Computed values

formula, space group, method, formation energy referenced to the F-43m phases of BN and BAs [meV per atom]
B2AsN, P-4m2, PET-MAD-S 1.6 (machine-learned potential), 797.0